1. Zn2SeS (P3m1), (11-20) surface, ending in Zn2SeS over Zn2SeS: DFT-r2SCAN γ_surf 0.40 J m⁻²
2. yttrium nickel carbide (YNiC₂) (Amm2), (1 1 1) face, terminated by C over C and Y and, on the other side, terminated by Ni over Y: DFT-r2SCAN mean surface excess energy per unit area 1.50 J m⁻², average isotropic surface stress (positive = tensile) 0.5 N/m
3. tetragonal ZrO₂, Nb_Zr: r²SCAN with HSE06 band edges no-phonon line energy for hole trapping by the defect in charge state 0 4.06 eV, reorganization energy for hole capture by the q = 0 defect 0.92 eV, mean phonon energy of the q → q + 1 hole-capture transition with q = 0 69 meV, Huang–Rhys factor S (lower bound, hole capture, q = 0) 13.3, classical barrier for nonradiative hole capture in charge state 0 2.66 eV, E_em (radiative h⁺ capture, initial charge 0) 3.13 eV
4. zinc-blende GaAs (F4̄3m), V_As–Hᵢ: DFT-HSE06 (remark: v_As–H_i can rearrange into a lower defect; shallow levels aren't counted) highest thermodynamically stable charge state 2 e
5. LiSrSb (Pnma), (101) surface, ending in Li over Sb, from the bulk band edges: r²SCAN+rVV10 E_vac − E_VBM 3.75 eV
6. silver bismuth oxide (Ag₃BiO₃) (I4₁), Pb_Bi, 8b site (0.1, 0.27, 0.38), in equilibrium with the compound's decomposition products: r²SCAN with HSE06 band edges (remark: further charges may be stable) formation energy with the Fermi level at midgap 0.17 eV
7. Bi₂SbTe₃(0001) surface (P3̄m1), terminated by Te over Bi, Te, Bi, Te and Sb: r²SCAN+rVV10 electron work function 4.51 eV
8. Ge₄Se₉ (Pca2₁), O_Se, 4a site (0.15, 0.3, 0.09), most favorable growth conditions for the defect: r²SCAN+rVV10 with HSE06 band edges (remark: further charges may be stable) E_form at the VBM (q = +2) 1.23 eV, E_form at the VBM (q = 0) 0.64 eV, E_form at the VBM (q = -2) 5.05 eV